First-principles data

crystal, symmetry, case, theory, remark, relative energy E_rel vs. the CsCl-type polymorph [meV/atom]
rock-salt thallium(I) chloride, -, -, SCAN, -, 5.03
L11 CoPt, R-3m, -, MEAM (force field), -, -275.2
NbRu, P4/mmm, -, PET-MAD-S 1.6 (machine-learned potential), -, 0.00
L10 FeNi, P4/mmm, -, r2SCAN, doubtful: it includes the strain energy of another functional's geometry, -138.3
WMo, R-3m, -, TPSS, doubtful: it includes the strain energy of another functional's geometry, 427.0
rhombohedral InGa, R3̄m, -, rSCAN, doubtful: it includes the strain energy of another functional's geometry, -2.08
L10 FePt, P4/mmm, -, PW91, doubtful: it includes the strain energy of another functional's geometry, -168.1
orthorhombic CoFe, Cmmm, -, MEAM (force field), -, 6.02
rhombohedral CoTi, R3̄m, -, r²SCAN+rVV10, doubtful: it includes the strain energy of another functional's geometry, 463.5
orthorhombic CuZr, Cmcm, -, PET-MAD-S 1.6 (machine-learned potential), -, -44.71
hexagonal sodium bromide, P6₃/mmc, started as wurtzite, r2SCAN, -, -107.2
AlCu, P4/nmm, -, EAM (force field), -, 10.38
rhombohedral cobalt aluminide, R3̄m, -, r2SCAN, doubtful: it includes the strain energy of another functional's geometry, 373.2